Calculated properties

| compound | case | theory | β angle [deg] | average volume per cation [Å³] |
|---|---|---|---|---|
| Ca-Ta co-doped m-Hf0.5Zr0.5O2 (P21/c), 3.12 cat% Ca and 6.25 cat% Ta | fully relaxed, single Zr15Hf14Ta2CaO64 SQS | r2SCAN+rVV10 | 99.1 | 34.58 |